DFT (r2SCAN) gives an O atom (bonded to 3 Ga and 1 Zn; to 3 Ga without the defect; 2.61 Å from the defect) at interstitial H (charge -1; as a hydroxyl; nearest metals Ga at 2.4 Å, Zn at 2.7 Å, Ga at 2.8 Å, Ga at 3.0 Å and Ga at 3.0 Å) in amorphous Ga-Zn mixed oxide with a molar Ga-to-Zn ratio of 2:1 (remark: not checked against measurements; a learned potential made the glass; metals trap two of the electrons; without the cell's charged background, about 0.2 eV higher per unit of positive charge; with the core hole its sign may differ) an initial-state O 1s binding-energy shift (relative to its element's mean in the defect-free film) of -0.24 eV and an initial-state O 1s binding-energy shift (relative to the same atom without the defect) of -0.02 eV. DFT (r2SCAN) predicts that the Zr–Al complex (Zr_La–Al_La) in hexagonal lanthanum oxide (charge +1, atom: Al with 4 O at 1.77 to 1.81 Å, part of the defect) has a Bader charge of Al (ground state) of 2.46 e. DFT (r2SCAN) gives the polar Pca2₁ phase of ZrO2 with 6.25 cat.% Ho and compensating vacancies on 1.56% of O sites (0 GPa, Zr30Ho2O63 quasirandom supercell, single configuration) a mean static permittivity (at fixed strain) of 26.0, a static permittivity along the long axis a (at fixed strain) of 21.7, a static permittivity along b (at fixed strain) of 27.4 and a static permittivity along the polar axis c (at fixed strain) of 29.0. r²SCAN+rVV10 with HSE06 band edges gives interstitial W (W_i) in ordered GeSe0.75S0.25 (space group P-1, no. 2) (ordered structure, atoms exchanged with the bulk elements) (remark: a lower state may be missing; not checked against measurements) a formation energy with Fermi level in mid gap of 3.23 eV and a most stable charge with Fermi level in mid gap of 0.00 e. r²SCAN+rVV10 gives an O atom (bonded to P, and to Cu of the surface) of intact adsorbed BuPO3H2 on clean Cu(111) surface (at a coverage of 0.67/nm²) a bond length O-P of 1.49 Å, a bond length O-Cu (to the surface) of 2.02 Å and a height above the adsorbate-free surface's top heavy atom of 2.1 Å. PBEsol ΔSCF on r²SCAN+rVV10 geometries gives a C atom (bonded to H, 2 C and Hf; one of 5 alike) of intact adsorbed HfCp(NMe2)3 on fluorinated monoclinic HfO2(001) surface with 7.6 bridging F atoms per nm² (at a coverage of 0.95/nm²) (remark: its lab check passed, but had no case like this; one of several forms of this termination; the surface is metastable, as it has a lower form) a core-level C 1s binding energy (from the vacuum level of the adsorbate-free surface, calibrated to one measured line) of 290.11 eV. LC-ωPBE-D3(BJ)/SMD//B3LYP-D4 gives the aqueous cleavage of the Si-O bond of Si(OSiH3)(OH)2-OSiH3 (a cluster model of SiO2) by F⁻ (1 further explicit water, etchant at 1 mol/L, associative path) (remark: this method missed its lab check; with so few waters the barrier may be far off) a Gibbs energy barrier at 25 °C (largest rise from the reactants or any minimum reached first) of 53.9 kJ/mol and a log10 of the Eyring rate per bond in s⁻¹ (25 °C, 1 mol/L of etchant) of 3.4. LAK on r²SCAN geometries predicts that an O atom (bonded to 2 In and 2 Zn; 2.86 Å from the defect) at an O vacancy holding two H (charge 0; as two H on metals; the missing O was bonded to 1 In and 3 Zn; nearest metals Zn at 1.9 Å, Zn at 2.0 Å, In at 2.1 Å, Zn at 2.7 Å and Zn at 2.9 Å) in amorphous In-Zn oxide (In:Zn = 1:2) (remark: such values missed their lab check; a learned potential made the glass) has a quadrupole coupling C_Q of ¹⁷O of 1.95 MHz. PBEsol on HSE06 geometries gives a complex of substitutional vanadium on the Si site and substitutional S on the C site in 4H-silicon carbide (space group P63mc, no. 186) (4H polytype, charge +2, spin 1/2, on the quasi-cubic site of C and the quasi-cubic site of Si, about Cs symmetry, nucleus: C with 3 Si at 1.87 to 1.92 Å and 1 V at 1.88 Å, 1.88 Å from the atom with the most spin) an isotropic ¹³C hyperfine coupling a of -11.6 MHz, an axial ¹³C hyperfine coupling b (A∥ = a + 2b) of -1.43 MHz and a net spin on the atom (in its Voronoi cell) of -0.028 electrons. hybrid DFT (HSE06) predicts that an adatom of Ni on free-standing monolayer GeS (puckered) (remark: the same atoms are lower as another defect; a hybrid suits the metal reservoir poorly; not checked against measurements) has a formation energy when neutral (from fcc Ni) of 1.08 eV. rev-vdW-DF2 predicts that ZrSSe/SnS2 heterobilayer (top/bottom) in AbC/CaB stacking, upper layer S-Zr-Se bottom to top (stacking written from the bottom layer up, anion sites capitalized, lattice mismatch fully accommodated by strain) (remark: not checked against measurements) has an electrostatic potential step (vacuum above minus below) of -141.4 mV. PBEsol ΔSCF on r²SCAN+rVV10 geometries gives an N atom (in C2H5N; bonded to 2 C, and to 3 Ta of the surface) of reacted SiMe2(NMe2)2 (split into C4H12NSi (on Ta), C2H5N (on Ta) and H (on Ta)) on clean Ta(110) surface (at a coverage of 0.81/nm²) (remark: its lab check passed, but had no case like this; other products may be lower) a core-level N 1s binding energy (from the Fermi level, calibrated to one measured line) of 398.80 eV.